largely disordered CrMg deposited on a-Al₂O₃, with 2 interfacial O atoms per nm² was studied in r2SCAN (remark: a learned potential made the glass; this method failed its lab check), where its eWF equals 3.196 eV.
I4/mcm V5Si3(100) on P4/nmm LaSF(001) was studied in r2SCAN+rVV10 (remark: this method failed a lab check: work of separation), where its W_sep equals 1.97 J/m^2.
Within a dielectric-dependent hybrid with spin–orbit coupling, SrGeO3/LaAl0.25Ga0.75O3 on SrGeO3(001) is found to have a valence-band offset (SrGeO₃ minus LaAl₀.₂₅Ga₀.₇₅O₃) of -0.133 eV, a computed bandgap of SrGeO₃ of 2.571 eV and a computed bandgap of LaAl₀.₂₅Ga₀.₇₅O₃ of 5.509 eV.
the GaN–a-BScO₃ interface was studied in r2SCAN with hybrid band edges (remark: a learned potential made the glass), where its valence band discontinuity (barrier for holes) equals 1.293 eV.